Computed values

At the r²SCAN level, Np2SbAs (R-3m) shows a mean atomic volume of 29 A^3/atom.